Computed values

- CdHg2Mg2S4Se in Imm2: r2SCAN+D3(BJ) (remark: doubtful: it includes the strain energy of another functional's geometry) ΔE$_{mix}$ vs. Imm2 Cd$_{3}$Mg$_{2}$S$_{4}$Se and Imm2 Hg$_{3}$Mg$_{2}$S$_{4}$Se 5.528 meV per atom